| Compound | Case | Theory | Remark | Enthalpy of mixing from the two-dimensional end members AlGa5Se6 and AlIn5Se6 of the same structure type [meV per atom] |
|---|---|---|---|---|
| AlInGa4Se6 | 2D sheet | PBE | doubtful: the cell and its end members may not have kept one structure | 3.79 |